Calculations on HfSiC2 (P63mc, No. 186) with PET-OMAD-S (machine-learned potential) (remark: without LO-TO splitting) yield a top zone-centre optical mode of 830 cm⁻¹.

Calculations on GeSi9 (I-4m2, No. 119) with DFT (PBEsol) yield a ΔH_f of 0.00 eV/atom.